{"formula": "Sc2TeSeCl2", "sg": "C2/c", "xc": "SG4", "remark": "doubtful: it includes the strain energy of another functional's geometry", "E_form [eV per atom]": -1.69}
{"formula": "TiFeSi", "sg": "Pnma, #62", "xc": "DFT-PBEsol", "average DOS within approximately ±0.4 eV of the Fermi level [states/eV per atom]": 0.562, "shear modulus (VRH average) [GPa]": 98.93, "Hill Young's modulus EH [GPa]": 254.2, "νH": 0.285, "longitudinal sound speed in the polycrystalline material [km s⁻¹]": 7.581, "polycrystalline transverse sound velocity [km s⁻¹]": 4.158}